DFT results

Formula  Space group  Theory  Result
PdTlFr2F6  Fm-3m  r2SCAN  nearest neighbours (Pd–F) 2.05 Å; nearest neighbours (Tl–F) 2.62 Å; nearest neighbours (Fr–F) 3.32 Å
RuRhSr2O6  C2/m  r2SCAN  nearest neighbours (Ru–O) 1.96 Å; nearest neighbours (Rh–O) 2.02 Å; nearest neighbours (Sr–O) 2.46 Å
Pu2InCs3Br9  C2/m  r2SCAN+rVV10  nearest neighbours (Pu–Br) 2.86 Å; nearest neighbours (In–Br) 3.05 Å; nearest neighbours (Cs–Br) 3.64 Å
Cs3BiU2Se9  P-3m1  r2SCAN+rVV10  nearest neighbours (U–Se) 2.62 Å; nearest neighbours (Bi–Se) 2.86 Å; nearest neighbours (Cs–Se) 3.81 Å
KAgSn2Br6  P1  r2SCAN+rVV10  nearest neighbours (Sn–Br) 2.70 Å; nearest neighbours (Ag–Br) 2.80 Å; nearest neighbours (K–Br) 3.32 Å
Pt2Pd4Sr  I4/mmm  r2SCAN  nearest neighbours (Pt–Pt) 2.66 Å; nearest neighbours (Pd–Pd) 2.73 Å; nearest neighbours (Sr–Pd) 2.87 Å
Hf2P  Pnnm  r2SCAN  nearest neighbours (Hf–P) 2.59 Å
Co2NbMg  P4/mmm  r2SCAN  nearest neighbours (Nb–Co) 2.57 Å; nearest neighbours (Mg–Co) 2.78 Å